{"compound": "SiN2", "space_group": "Pa-3", "method": "HSE06", "theoretical energy gap [eV]": 6.74}